Simulation summary

According to binary-encounter-Bethe (BEB) theory on G0W0 levels//ωB97X-D3(BJ), gaseous Rh(PF3) (name: (trifluorophosphine)rhodium) (remark: not checked against measurements) has an electron-impact TICS at 50 eV of 11.9 Å², an electron-impact TICS at 70 eV of 13.0 Å², an electron-impact TICS at 100 eV of 13.2 Å², an electron-impact TICS at 200 eV of 11.3 Å², an electron-impact TICS at 500 eV of 7.13 Å² and an electron-impact TICS at 1000 eV of 4.45 Å².